Computed values

- Sc2NiO5 in P-1, No. 2: r2SCAN+U heat of formation -2.65 eV per atom
- CaCo2Zn3 in P6/mmm: r2SCAN B_0 81 GPa